DFT results

With r2SCAN meta-GGA, we obtain for the (10-11) surface of BaPd3Cu2 (space group P6/mmm) (top layer BaPd2, then Cu) an E_vac − E_F of 3.21 eV.